Simulation summary

[ωB97M-V//ωB97X-D3(BJ)] gaseous CoCp(CO)(SMe2), name: carbonyl(cyclopentadienyl)(dimethyl sulfide)cobalt (remark: a ground state's spin is unsure): change in the cation's energy on relaxing from the neutral's geometry = -0.38 eV